When VMnCo4Si2 (R-3m) is calculated with r²SCAN, the principal EFG component V<sub>zz</sub> at the V site is -0.55 ×10²¹ V/m², the EFG asymmetry parameter η at the V site is 0.00, the unsigned quadrupole coupling constant (QCC) of V is 0.693 MHz, the maximum vanadium nuclear quadrupole resonance (NQR) frequency is 0.149 MHz, the principal EFG component V<sub>zz</sub> at the Mn site is 0.65 ×10²¹ V/m² and the EFG asymmetry parameter η at the Mn site is 0.00. We ran r²SCAN on AlIrLaZn<sub>2</sub> (Imm2, No. 44) and found that its principal EFG component V<sub>zz</sub> at the La site is 10.6 ×10²¹ V/m², its EFG asymmetry parameter η at the La site is 0.28, its unsigned quadrupole coupling constant (QCC) of La is 52.7 MHz, its maximum lanthanum nuclear quadrupole resonance (NQR) frequency is 11.2 MHz, its principal EFG component V<sub>zz</sub> at the Al site is 2.27 ×10²¹ V/m² and its EFG asymmetry parameter η at the Al site is 0.17. We ran r²SCAN on Al<sub>2</sub>Si<sub>2</sub>Y (P-3m1, No. 164) and found that its principal EFG component V<sub>zz</sub> at the Si site is -0.51 ×10²¹ V/m² and its EFG asymmetry parameter η at the Si site is 0.00. We ran r²SCAN on WNi4Pt3 (C2/m) and found that its principal EFG component V<sub>zz</sub> at the W site is 15.2 ×10²¹ V/m² and its EFG asymmetry parameter η at the W site is 0.10.